First-principles data

| Formula | Space group | Case | measured | Theory | Cell length a [Å] | Mass per unit volume [g cm⁻³] | Mean nearest-neighbour distance [Å] | Smallest first-neighbour distance of oxygen [Å] | Maximum distance from O to its first-shell neighbors [Å] | Mean transverse normal strain [%] |
|---|---|---|---|---|---|---|---|---|---|---|
| Cu2O | Pn-3m | -3% uniaxial strain along [111] | unstrained Cu2O (cubic, Pn-3m): a = 4.26 Å; unstrained Cu2O (cuprite, Pn-3m): density 6.15 g/cm³ (298 K, calculated from X-ray cell) | GGA-PBEsol | 4.230 | 6.285 | 1.831 | 1.829 | 1.834 | 1.405 |